Computed values

According to TPSS, Hf substituting for Sc in Sc2IrAl [Fm-3m] (1 in 16) (remark: doubtful: it includes the strain energy of another functional's geometry) has a ΔE$_{sub}$ of 0.28 eV.
At the GGA-PBEsol level, a copper atom occupying a silver lattice site ($\mathrm{Cu_{Ag}}$) (next to 10 Ag and 2 Sn) in tetragonal Ag$_8$Sn [I4/mmm] (1 out of 24) shows a ΔE$_{sub}$ of 0.33 eV.
At the HSE level, a substitutional copper dopant ($\mathrm{Cu_{Ta}}$) in bcc tantalum (1 out of 32) (remark: doubtful: it includes the strain energy of another functional's geometry) shows a ΔE$_{sub}$ of 0.82 eV.
At the r²SCAN+rVV10 level, Mn substituting for Mg in Ca2MgAg4Al3 [P-4m2] (1 in 4) shows a ΔE$_{sub}$ of 0.49 eV.
At the GGA-PBEsol level, Al substituting for In in KInO2 [R-3m] (1 in 7) shows a ΔE$_{sub}$ of -2.65 eV.
According to OFR2, a cesium atom occupying a barium lattice site ($\mathrm{Cs_{Ba}}$) in monoclinic K$_2$BaBiH [P2/m] (1 out of 6) (remark: doubtful: it includes the strain energy of another functional's geometry) has a ΔE$_{sub}$ of 1.15 eV.
According to LDA, a phosphorus atom occupying a carbon lattice site ($\mathrm{P_{C}}$) (next to 2 Nb, 2 Ta and 2 Ti) in tetragonal Ti$_2$TaNbC$_4$ [I4/mmm] (1 out of 16) (remark: doubtful: it includes the strain energy of another functional's geometry) has a ΔE$_{sub}$ of 1.75 eV.
At the mBEEF level, a vanadium atom occupying a titanium lattice site (next to 8 Al, 1 Ta and 3 Ti) in orthorhombic Ti$_5$TaAl$_6$ [Cmmm] (1 out of 15) (remark: doubtful: it includes the strain energy of another functional's geometry) shows a ΔE$_{sub}$ of 0.40 eV.
At the LDA level, a rhodium atom occupying an aluminum lattice site ($\mathrm{Rh_{Al}}$) (4-fold site) in rhombohedral aluminum carbide [R-3m] (1 out of 28) (remark: doubtful: it includes the strain energy of another functional's geometry) shows a ΔE$_{sub}$ of 3.82 eV.
According to r²SCAN, a bismuth atom occupying a germanium lattice site ($\mathrm{Bi_{Ge}}$) (5-fold site) in tetragonal ZrNi$_2$Ge$_3$ [I4/mmm] (1 out of 12) has a ΔE$_{sub}$ of 1.94 eV.
At the LDA level, a lead atom occupying an indium lattice site ($\mathrm{Pb_{In}}$) (site 2 of 2) in rhombohedral In$_2$Al$_2$BAs$_5$ [R3m] (1 out of 8) (remark: doubtful: it includes the strain energy of another functional's geometry) shows a ΔE$_{sub}$ of 1.34 eV.
At the r²SCAN level, Al substituting for Sn in Ti3Sn [Pm-3m] (1 in 8) shows a ΔE$_{sub}$ of 0.15 eV.
According to MACE-MPA-0 (machine-learned potential), Nb substituting for Ti in Ti3Ir2In3 [P-62m] (1 in 9) has a ΔE$_{sub}$ of 0.70 eV.
According to HSE, an antimony atom occupying a zinc lattice site ($\mathrm{Sb_{Zn}}$) (next to 4 Te) in monoclinic Hg$_2$Zn$_2$STe$_3$ [Cm] (1 out of 8) (remark: doubtful: it includes the strain energy of another functional's geometry) has a ΔE$_{sub}$ of 2.91 eV.
According to vdW-DF, a sulfur atom occupying an oxygen lattice site ($\mathrm{S_{O}}$) (site 1 of 3) in monoclinic Ba$_2$Hf$_3$O$_8$ [C2/m] (1 out of 16) (remark: doubtful: it includes the strain energy of another functional's geometry) has a ΔE$_{sub}$ of 2.71 eV.
At the SevenNet-l3i5 (machine-learned potential) level, an iron atom occupying a cobalt lattice site ($\mathrm{Fe_{Co}}$) in rhombohedral CoPd$_5$ [R32] (1 out of 4) shows a ΔE$_{sub}$ of -0.33 eV.